Calculated properties

HfS2, nanosheet; WC; electron affinity χ: 5.19 eV
GeSb2S4 in R3m, rhombohedral; LDA; volume per atom: 21.6 Å3/atom
Ga2NP in P-3m1, trigonal; r²SCAN+rVV10; computed energy gap: 0.00 eV
In3PAs2 in I-4m2; PBE; volume per atom: 28.5 Å3/atom
1T-TaSe2 in P-3m1, -0.75% biaxial strain in the (0001) plane; r²SCAN+rVV10; D(E) averaged from about 0.2 eV below to about 0.2 eV above EF: 0.495 states/eV per atom; average Fermi velocity: 5.409 10⁵ m/s; elastic strain energy: 1.370 meV atom⁻¹; average of the two in-plane principal stresses (tension taken as positive): -1.301 GPa
ordered InAs0.75Sb0.25 in Amm2, orthorhombic; vdW-DF-C09; ΔHf: -0.13 eV/atom
wurtzite AlN in P63mc; AM05; computed direct band gap: 4.178 eV [measured: band gap = 6.1 eV (direct)]
HfZrSi4 in P2/c; MACE-MPA-0 (machine-learned potential); Voigt–Reuss–Hill shear modulus: 83.48 GPa; VRH-averaged elastic modulus E: 207.1 GPa